formula  space group  case  functional  remark  result
hexagonal thallium cobalt trichloride (10$\bar{1}$0) surface  P6$_{3}$/mmc, No. 194  film 17.6 angstroms in thickness  DFT-r2SCAN  -  EA 4.53 eV
tetragonal SnInAg$_{5}$  P4/mmm, No. 123  neutral In vacancy (V$_{\mathrm{In}}$), 28 atoms per supercell  DFT-r2SCAN  doubtful  electronic density of states near the Fermi level (within about 0.4 eV) 0.356 states/eV per atom